DFT results

Within HSE06 on r2SCAN geometries, an H atom (of a hydroxyl; nearest O at 0.975 and 2.99 Å; its O has Zn at 2.01 Å (which has 4 O), Zn at 2.11 Å (4 O), In at 2.21 Å (6 O)) at interstitial H (charge -1; as a hydroxyl; nearest metals In at 2.4 Å, Zn at 2.5 Å, Zn at 2.5 Å, In at 2.6 Å and Zn at 3.4 Å) in amorphous In-Zn oxide (In:Zn = 1:2) (remark: such values missed their lab check, which had only other elements; a learned potential made the glass; it may ionize in a larger cell; metals trap two of the electrons, and in HSE06 such forms are almost never as stable as charge +1) is found to have a ²H quadrupolar coupling constant (C_Q) of 0.276 MHz and a ηQ of 0.02.
An H atom (neighbours Ga at 1.62 Å (which has 5 O), In at 1.81 Å (4 O); nearest O at 2.25 and 2.32 Å) at an O vacancy with one H 3.5 Å away (charge -1; as H on metal; the missing O was bonded to 3 In and 1 Ga; the metals nearest to the vacant site are In at 1.6 Å, In at 1.8 Å, In at 2.2 Å, Zn at 3.5 Å and Ga at 3.6 Å) in InGaZnO4 (amorphous) was studied in r2SCAN (remark: such values missed their lab check, which had only other elements; a learned potential made the glass; metals trap two of the electrons, and in HSE06 such forms are almost never as stable as charge +1), where its ²H quadrupolar coupling constant (C_Q) equals 0.102 MHz and its ηQ equals 0.14.
An H atom (of a hydroxyl; nearest O at 0.983 and 1.76 Å; its O has In at 2.34 Å (which has 6 O), In at 2.37 Å (6 O), In at 2.38 Å (5 O), In at 2.48 Å (6 O)) at interstitial H (charge -1; as a hydroxyl; nearest metals In at 2.4 Å, In at 2.6 Å, In at 2.6 Å, In at 2.9 Å and In at 2.9 Å) in In2O3 (amorphous) was studied in r2SCAN (remark: such values missed their lab check, which had only other elements; a learned potential made the glass; it may ionize in a larger cell; metals trap two of the electrons, and in HSE06 such forms are almost never as stable as charge +1; includes a lasting rearrangement of the glass), where its ²H quadrupolar coupling constant (C_Q) equals 0.234 MHz and its ηQ equals 0.01.
An H atom (neighbours Ga at 1.60 Å (which has 4 O), Zn at 1.82 Å (5 O); nearest O at 2.41 and 2.47 Å) at interstitial H (charge -1; as H on metal; nearest metals Ga at 1.6 Å, Zn at 1.8 Å, Ga at 2.9 Å, Ga at 3.2 Å and Zn at 3.2 Å) in amorphous Ga-Zn oxide (Ga:Zn = 2:1) was studied in LAK on r2SCAN geometries (remark: such values missed their lab check, which had only other elements; a learned potential made the glass; usually not the lowest form at this charge), where its ²H quadrupolar coupling constant (C_Q) equals 0.079 MHz and its ηQ equals 0.18.
Within HSE06 on r2SCAN geometries, an H atom (of a hydroxyl; nearest O at 0.977 and 1.81 Å; its O has Ga at 1.91 Å (which has 5 O), Zn at 1.91 Å (4 O)) at interstitial H (charge -1; as a hydroxyl; nearest metals Ga at 2.3 Å, Zn at 2.4 Å, Ga at 2.6 Å, Ga at 3.1 Å and Zn at 3.2 Å) in amorphous Ga-Zn oxide (Ga:Zn = 5:1) (remark: such values missed their lab check, which had only other elements; a learned potential made the glass; metals trap two of the electrons) is found to have a ²H quadrupolar coupling constant (C_Q) of 0.254 MHz and a ηQ of 0.13.
Within HSE06 on r2SCAN geometries, an H atom (of a hydroxyl; nearest O at 0.993 and 1.61 Å; its O has Ga at 1.84 Å (which has 5 O), Zn at 1.93 Å (4 O)) at interstitial H (charge +1; as a hydroxyl; nearest metals Zn at 2.5 Å, Ga at 2.5 Å, Ga at 2.6 Å, Zn at 2.6 Å and Ga at 2.7 Å) in amorphous mixed oxide of indium, gallium and zinc in the atomic proportions 1:4:1 (remark: such values missed their lab check, which had only other elements; a learned potential made the glass) is found to have a ²H quadrupolar coupling constant (C_Q) of 0.199 MHz and a ηQ of 0.10.
An H atom (neighbours Zn at 1.70 Å (which has 4 O), Zn at 1.74 Å (4 O), In at 2.39 Å (3 O); nearest O at 2.74 and 2.82 Å) at an O vacancy holding one H (charge -1; as H on metal; the missing O was bonded to 2 In and 1 Zn; nearest metals In at 1.4 Å, In at 2.0 Å, Zn at 3.1 Å, Zn at 3.2 Å and In at 3.7 Å) in amorphous In-Zn oxide (In:Zn = 2:1) was studied in HSE06 on r2SCAN geometries (remark: such values missed their lab check, which had only other elements; a learned potential made the glass; metals trap two of the electrons, and in HSE06 such forms are almost never as stable as charge +1; includes a lasting rearrangement of the glass; the sign means little, as η is near 1), where its ²H quadrupolar coupling constant (C_Q) equals -0.042 MHz and its ηQ equals 0.94.
Within r2SCAN, an H atom (neighbours Ga at 1.93 Å (which has 4 O), In at 2.00 Å (5 O), In at 2.23 Å (3 O); nearest O at 2.45 and 2.52 Å) at an O vacancy with one H 2.6 Å away (charge -1; as H on metal; the missing O was bonded to 3 In and 1 Ga; the metals nearest to the vacant site are In at 1.7 Å, Ga at 2.2 Å, In at 2.2 Å, Ga at 2.5 Å and Ga at 3.5 Å) in a-InGaO (In:Ga = 2:1) (remark: such values missed their lab check, which had only other elements; a learned potential made the glass; metals trap two of the electrons, and in HSE06 such forms are almost never as stable as charge +1) is found to have a ²H quadrupolar coupling constant (C_Q) of 0.031 MHz and a ηQ of 0.79.
An H atom (neighbours In at 1.85 Å (which has 4 O), In at 1.91 Å (4 O); nearest O at 2.48 and 2.73 Å; H at 2.15 Å) at an O vacancy holding two H (charge 0; as two H on metals; the missing O was bonded to 1 In and 2 Ga; nearest metals Ga at 2.0 Å, In at 2.1 Å, Ga at 2.5 Å, In at 3.0 Å and Ga at 3.4 Å) in amorphous mixed oxide of indium, gallium and zinc in the atomic proportions 2:3:1 was studied in HSE06 on r2SCAN geometries (remark: such values missed their lab check, which had only other elements; a learned potential made the glass), where its ²H quadrupolar coupling constant (C_Q) equals 0.050 MHz and its ηQ equals 0.60.
Within r2SCAN, an H atom (neighbours Ga at 1.58 Å (which has 3 O), Ga at 1.75 Å (3 O); nearest O at 2.37 and 2.58 Å) at an O vacancy holding one H (charge +1; as H on metal; the missing O was bonded to 3 Ga; nearest metals Ga at 1.5 Å, Ga at 1.9 Å, Ga at 3.4 Å, Ga at 3.6 Å and Ga at 3.6 Å) in amorphous In-Ga oxide (In:Ga = 1:5) (remark: such values missed their lab check, which had only other elements; a learned potential made the glass; includes a lasting rearrangement of the glass) is found to have a ²H quadrupolar coupling constant (C_Q) of 0.097 MHz and a ηQ of 0.20.
Within r2SCAN, an H atom (neighbours Zn at 1.63 Å (which has 3 O), Zn at 1.66 Å (4 O); nearest O at 2.44 and 2.51 Å) at interstitial H (charge -1; as H on metal; nearest metals Zn at 1.6 Å, Zn at 1.7 Å, Zn at 2.8 Å, Zn at 2.8 Å and Ga at 3.0 Å) in amorphous In-Ga-Zn oxide (In:Ga:Zn = 2:1:3) (remark: such values missed their lab check, which had only other elements; a learned potential made the glass; usually not the lowest form at this charge) is found to have a ²H quadrupolar coupling constant (C_Q) of 0.062 MHz and a ηQ of 0.49.
Within LAK on r2SCAN geometries, an H atom (of a hydroxyl; nearest O at 0.979 and 2.02 Å; its O has Zn at 2.04 Å (which has 4 O), Zn at 2.05 Å (4 O), In at 2.14 Å (5 O)) at interstitial H (charge +1; as a hydroxyl; nearest metals In at 2.5 Å, Zn at 2.5 Å, Zn at 2.6 Å, Zn at 2.8 Å and Zn at 2.8 Å) in a-InZnO (In:Zn = 1:5) (remark: such values missed their lab check, which had only other elements; a learned potential made the glass; includes a lasting rearrangement of the glass) is found to have a ²H quadrupolar coupling constant (C_Q) of 0.251 MHz and a ηQ of 0.06.
An H atom (neighbours Zn at 1.60 Å (which has 3 O), Zn at 1.72 Å (4 O); nearest O at 2.66 and 2.70 Å) at interstitial H (charge -1; as H on metal; nearest metals Zn at 1.6 Å, Zn at 1.7 Å, In at 3.1 Å, In at 3.4 Å and Zn at 3.4 Å) in amorphous mixed oxide of indium, gallium and zinc in the atomic proportions 5:1:6 was studied in LAK on r2SCAN geometries (remark: such values missed their lab check, which had only other elements; a learned potential made the glass; usually not the lowest form at this charge; includes a lasting rearrangement of the glass), where its ²H quadrupolar coupling constant (C_Q) equals 0.070 MHz and its ηQ equals 0.46.